DFT results

C16H10CrO6S [No. 11] | r2SCAN+rVV10 | mean Bader atomic volume of chromium 7.9 Å^3 | mean Bader atomic volume of hydrogen 6.4 Å^3 | mean Bader atomic volume of carbon 10.3 Å^3 | mean Bader atomic volume of oxygen 18.0 Å^3 | mean Bader atomic volume of sulfur 26.1 Å^3
Ca5Ag2In [No. 140] | r²SCAN (remark: metallic, and in good metals electrons carry most of the heat) | K/G 2.10 | longitudinal sound velocity vL 3.82 km/s | transverse acoustic velocity 2.06 km/s | mean acoustic wave velocity 2.30 km/s | θ_Debye 220 K | minimum lattice thermal conductivity κ_min 0.45 W/mK
Nb2RhGa3 [P63/mmc] | r²SCAN | Bader partial charge averaged over Nb sites 0.79 e | Bader partial charge averaged over Rh sites -1.21 e | Bader partial charge averaged over Ga sites -0.13 e
C14H28CoNa2O20 [No. 2] | r2SCAN+U+rVV10 | enthalpy of formation -0.93 eV/atom
IrPTe [No. 61] | HSE06 | calculated band gap 1.53 eV
Fe2CoPt8 [C2/m] | r²SCAN | μ_0M_s 0.84 T | spin polarization at the Fermi level -39 %
CaMg2Ga10 [No. 69] | r²SCAN | imaginary part of the interband dielectric function at 3 eV 12 | imaginary part of the interband dielectric function at 5 eV 2.3
Ag5Mg3F12 [No. 189] | r²SCAN | ωp 0.67 eV | root mean square (RMS) electron velocity on the Fermi surface 0.70 ×10⁵ m/s | ρλ 89.5 ×10⁻¹⁶ Ω m² | minimum unscreened plasma frequency 0.40 eV | plasma frequency along the direction where it is highest 1.00 eV | ρλ product along the best axis 40.7 ×10⁻¹⁶ Ω m²
InVO2(SeO3)2 [No. 6] | HSE06 | calculated Eg (direct) 3.19 eV | calculated band-gap energy (incl. SOC) 3.19 eV
CeAm2TaO6 [No. 14] | r2SCAN+U | tantalum electric field gradient (Vzz) -6.31 ×10²¹ V/m² | Ta-site field-gradient asymmetry parameter 0.67 | magnitude of CQ(Ta) 484 MHz | Ta NQR frequency ν_NQR (highest line) 98.7 MHz
CaMgAu2Ga2 [P-3m1] | r²SCAN | mean atomic volume 20.1 Å³/atom
ordered Zr0.5Ti0.5B2 [No. 71] | r²SCAN | σ_abs/V for a small spherical nanoparticle in water at λ = 400–700 nm 15 μm²/μm³ | σ_abs/V for a small spherical nanoparticle in water at λ = 700–1350 nm 4.5 μm²/μm³
Sc12TiIn3 [No. 123] | r²SCAN | net magnetization 0.20 μB/atom
Ca3ZnON2 [No. 123] | r²SCAN | bulk modulus B 96 GPa
Ba6AsTe2At3 [No. 12] | r2SCAN+rVV10 | D(EF) with spin-orbit interaction 0.44 per eV per atom
Ti6Ga2Al [No. 189] | r²SCAN | gallium electric field gradient (Vzz) 10.4 ×10²¹ V/m² | Ga-site field-gradient asymmetry parameter 0.00 | magnitude of CQ(Ga) 43.2 MHz | Ga NQR frequency ν_NQR (highest line) 21.6 MHz | aluminum electric field gradient (Vzz) 2.18 ×10²¹ V/m² | Al-site field-gradient asymmetry parameter 0.00
Nb4Au2CN [No. 164] | r²SCAN | ωp 4.44 eV | root mean square (RMS) electron velocity on the Fermi surface 4.72 ×10⁵ m/s | ρλ 12.5 ×10⁻¹⁶ Ω m² | minimum unscreened plasma frequency 3.82 eV | plasma frequency along the direction where it is highest 4.72 eV | ρλ product along the best axis 10.7 ×10⁻¹⁶ Ω m²
La2Ir2Ag [No. 71] | r²SCAN | imaginary part of the interband dielectric function at 3 eV 16 | imaginary part of the interband dielectric function at 5 eV 8.0
ScHf2P [No. 63] | r²SCAN | ρλ along the worst axis 69.9 ×10⁻¹⁶ Ω m² | transport spin polarization 22 %
BiScSe [No. 129] | r2SCAN+rVV10 | imaginary part of the interband dielectric function at 0.5 eV 10 | imaginary part of the interband dielectric function at 0.75 eV 18 | imaginary part of the interband dielectric function at 1 eV 10 | imaginary part of the interband dielectric function at 1.25 eV 13 | imaginary part of the interband dielectric function at 1.5 eV 19 | imaginary part of the interband dielectric function at 2 eV 9.8
CsZnAuS2 [No. 67] | r2SCAN+rVV10 | me*[100] 0.43 m_e | electron effective mass along the b axis 0.51 m_e | me*[001] 0.53 m_e
Ca2ZnIn [P4/mmm] | r²SCAN | mean Bader atomic volume of calcium 15.5 Å^3 | mean Bader atomic volume of zinc 33.4 Å^3 | mean Bader atomic volume of indium 40.8 Å^3
Ba2PdAmO6 [Fm-3m] | HSE06 | calculated band gap 1.12 eV
C4H20B6N2O14 [No. 2] | r2SCAN+rVV10 | minimum hydrogen–oxygen bond distance d_min 0.97 Å | minimum hydrogen–nitrogen bond distance d_min 1.05 Å | minimum carbon–hydrogen bond distance d_min 1.09 Å | minimum boron–oxygen bond distance d_min 1.34 Å